Task: estimate the rev-vdW-DF2 result for the band of the twist of SiH2 bonded to C and Si (one mode per cell) at the reacting site after the step Si2H6(g) → Si2H5* + H* (at the two atoms of one dimer (bare Si and bare C)) on clean 2×1-reconstructed Si(001) surface (2.4 nm² cell) (remark: the product may have lower forms).
Answer: wave number (harmonic) 744 cm⁻¹

Q: What does rev-vdW-DF2 give for the band of the bend of OH bonded to Hf and Si (one mode per cell) at the reacting site after the step Hf-O-H* + ZrCl4 → Hf-O-ZrCl3* + HCl (earlier: HfCl4 binds at O-H and loses Cl as HCl, then H2O replaces the grafted group's Cl with OH, releasing HCl (three times)) on (101)-oriented alpha-cristobalite SiO$_2$ with 4.9 Q3 Si-OH surface sites per nm² (1.6 nm² cell) (remark: such values missed their lab check in r2SCAN+rVV10; the product may have lower forms)?
A: The wave number (harmonic) is 1091 cm⁻¹.